{"compound": "monoclinic Ca2CrO4", "space_group": "C2", "method": "r²SCAN+U", "nearest-neighbour bond length d(Cr–O) [Å]": 1.83, "nearest-neighbour bond length d(Ca–O) [Å]": 2.26}
{"compound": "monoclinic Y2CuSe4", "space_group": "P2_1/m", "method": "r²SCAN", "volume per atom [Å³/atom]": 22.5}
{"compound": "tetragonal Ca2MgIr4P3", "space_group": "P-4m2", "method": "r²SCAN", "magnitude of the Mg quadrupole coupling constant [MHz]": 2.48, "highest NQR transition frequency for Mg [MHz]": 0.745}
{"compound": "orthorhombic Cu3B6O12·H2O", "space_group": "Fdd2", "method": "r²SCAN+U", "net magnetic moment μ [μ_B/atom]": 0.08}
{"compound": "cubic Ra2CaOsO6", "space_group": "Fm-3m", "method": "r²SCAN", "bandgap calculated with spin–orbit coupling (SOC) [eV]": 0.00}
{"compound": "trigonal Ta2NbFe8Al", "space_group": "P3m1", "method": "r²SCAN", "worst-axis resistivity scaling figure of merit ρ0 × λ [×10⁻¹⁶ Ω m²]": 21.5, "spin polarization P of the electric current [%]": -16}
{"compound": "tetragonal Ba2Au4InBi3", "space_group": "P-4m2", "method": "r²SCAN+rVV10", "mean interband ε″ (800–2500 nm)": 28}
{"compound": "GdYO2S", "space_group": "P3m1", "method": "r²SCAN", "E_hull [meV atom⁻¹]": 2, "cohesive energy per atom [eV atom⁻¹]": 6.82, "D_calc [g/cc]": 6.13}